[SG4] HfIrRh2 [P4/mmm]: density of states within about 0.4 eV of the Fermi energy = 0.868 states/eV per atom
[PBEsol+U] Al2Fe3Si3 [P-1, No. 2], Te substitutional on Al (13-fold site), site fraction 1/8: net spin magnetic moment per cell = 15 μ_B, largest single-site spin moment (m_max) = 1.882 μ_B
[r2SCAN meta-GGA] Cu3Ag7 [P4mm, No. 99], (110) slab, 4.0 Å thick: work function φ = 4.31 eV
[TM] TiSn4S8Se2 [C2/m], sheet, 2 layers: VBM depth below vacuum = 6.13 eV
[r²SCAN+SOC] In2PdSr2 [C2/m, No. 12], (010) slab, 8.8 Å thick: work function φ = 3.13 eV
[GGA-PBEsol] C14 Fe2Hf [P6_3/mmc, No. 194], (10-10) slab, 4.2 Å thick: density of states within about 0.2 eV of the Fermi energy = 1.419 states/eV per atom, near-EF spin polarization = -37.21 %, largest single-site spin moment (m_max) = 2.230 μ_B
[r2SCAN meta-GGA] CdMgS2 [R3m, No. 160], (11-20) slab, 8.1 Å thick: E_vac − E_CBM = 3.64 eV
[vdW-DF-C09] CuSrF4 [I4/mcm, No. 140], O substitutional on F, site fraction 1/16: computed maximum bandgap in the neighbourhood of the Fermi energy = 3.371 eV, computed HOMO-LUMO gap = 0.232 eV
[HSE06 hybrid DFT] V2HfBaO8 [P-3m1, No. 164]: formation energy from the elements = -2.98 eV atom⁻¹
[HSE06 hybrid DFT] Pt4Zn3Ga [I4/mmm], (100) surface, 10.0 Å film: work function φ = 4.62 eV
[HSE06 hybrid DFT] Pd2MnO6 [P-31m, No. 162]: computed energy gap = 2.59 eV
[r2SCAN meta-GGA] Al4Ti2Sc [I4/mmm, No. 139], Hf substitutional on Ti, site fraction 1/8: substitution energy = 0.32 eV
[r2SCAN meta-GGA] InPdSr [Pnma, No. 62]: a = 7.623 Å, lattice parameter b = 4.587 Å, c-axis lattice parameter = 8.568 Å, density = 6.849 g/cc, mean NN distance = 2.951 Å, mean bond length at the Pd site for 9-fold coordination = 3.075 Å
[r2SCAN meta-GGA] Pt8Ga [I4/mmm], (100) surface, 8.3 Å film: density of states within about 0.2 eV of the Fermi energy = 1.119 states/eV per atom
[HSE06 hybrid DFT] AlY3N [Cmcm, No. 63], neutral Y-site vacancy (14-fold site), 30-atom simulation cell: density of states within about 0.4 eV of the Fermi energy = 0.524 states/eV per atom
[HSE06+D3(BJ)] Mo2S2SeTe [P-6m2, No. 187], neutral Te on the S site (site 1 of 2), 36-atom simulation cell: computed maximum bandgap in the neighbourhood of the Fermi energy = 0.253 eV, computed HOMO-LUMO gap = 0.253 eV
[r²SCAN+D3(BJ)] Bi2Te3 [Pnma, No. 62], two-dimensional structure, layer number N = 1: mean NN distance = 2.977 Å, distance between the outermost atomic planes = 6.641 Å, a = 4.371 Å, lattice parameter b = 10.82 Å
[r2SCAN meta-GGA] Mn2CoZn, (110) film, about 8 Å thick: computed energy gap = 0.00 eV
[DFT-LDA] Zr3CAs [Cmcm, No. 63]: density of states within about 0.4 eV of the Fermi energy = 0.453 states/eV per atom
[r2SCAN meta-GGA] RhTeS2 [R-3m], (10-10) surface, 10.2 Å film: surface energy per unit area = 0.79 J m⁻²
[r2SCAN meta-GGA] Sn5PbTe6 [C2/m, No. 12], Sb substitutional on Te (site 1 of 2), site fraction 1/18 (remark: doubtful: the cells may differ in a second way, such as a distortion that only some of them made, so their differences needn't come from the stated change): computed maximum bandgap in the neighbourhood of the Fermi energy = 0.374 eV
[HISS] GaRh2CaSi [P4/nmm, No. 129], (100) slab, 8.2 Å thick: computed energy gap = 0.00 eV
[rVV10] PtSnTiS6 [Cm, No. 8] (remark: doubtful): electron effective mass m* = 1.50 m_e
[r²SCAN+D3(BJ)] Sn5CdO6 [Pm, No. 6]: average interlayer spacing = 4.707 Å